Calculated properties

Crystal & Symmetry & Theory & Magnetic moment [μB/atom] \\
\hline
K2CrVF6 & Fm-3m & r2SCAN & 0.1 \\
BiYLi2I6 & P21/m & r2SCAN & 0.0 \\
ScAgCs2I6 & Fm-3m & r2SCAN & 0.0 \\
β-Ag2Te & P21/c & HSE06 & 0.0 \\
MnOs3 & P63/mmc & r2SCAN & 0.0 \\
Ti3CrRbO8 & Cm & r2SCAN+rVV10 & 0.0 \\
InTlBr2 & Pmmn & r2SCAN+rVV10 & 0.0 \\
AlZrHf2N & Cmcm & r2SCAN & 0.0 \\
Sn2InLi & P43212 & r2SCAN & 0.0 \\
tetragonal AgCsCl2 & - & rev-vdW-DF2 & 0.0 \\
Pt2TiMgAs2 & I-42d & r2SCAN & 0.0 \\
Be12Sc & I4/mmm & PBE & 0.0 \\